Simulation summary

Calculations on the reaction HfCl4 → HfCl3* + Cl* on amorphous Al2O3 with 7.2 F per nm² (1.11 nm² cell) with r²SCAN+rVV10 (remark: an unconfirmed saddle; one patch of a glass that a learned potential made; the slab has a lower form) yield a Bader net atomic charge of the reacting Al at the saddle point of 2.58 e, a Bader net atomic charge of the reacting F at the saddle point of -0.87 e, a Bader net atomic charge of the reacting Hf at the saddle point of 2.59 e and a Bader net atomic charge of the reacting Cl at the saddle point of -0.81 e. With r²SCAN+rVV10, we obtain for the reaction GaH(g) + H* → GaH2* (insertion in a surface bond) at a surface Al atom on AlN (0001) face covered with adsorbed hydrogen (fractional H surface coverage 0.75, slab supercell with 1.00 nm² surface area per side) a Bader net atomic charge on the reacting Al atom, transition state of 2.36 e, a Bader net atomic charge on the reacting H atom, transition state of -0.32 e and a Bader net atomic charge on the reacting Ga atom, transition state of -0.01 e. With r²SCAN+rVV10, we obtain for the reaction AlCl3 → AlCl2* + Cl* on bare Ru(0001) (1.01 nm² cell) a Bader net atomic charge of the reacting Al at the saddle point of 2.24 e and a Bader net atomic charge of the reacting Cl at the saddle point of -0.64 e. With r²SCAN+rVV10, we obtain for the reaction O-H* + Al(iBu)3 → O-Al(iBu)2* + isobutane (Al(iBu)3 = triisobutylaluminium) on a-SiO2 (4.1 OH/nm²) (cell footprint 1.45 nm²) (remark: one patch of a glass that a learned potential made; the reference surface relaxed to a lower form; the slab has a lower form) a Bader net atomic charge of the reacting Al at the saddle point of 2.41 e and a Bader net atomic charge of the reacting C at the saddle point of -0.66 e.